First-principles data

Within r2SCAN meta-GGA, ScInAl₂O₆ in R3 (remark: doubtful: it includes the strain energy of another functional's geometry) is found to have a ScAlO₃–InAlO₃ mixing energy (R32 endmembers as reference) of -0.852 meV/atom.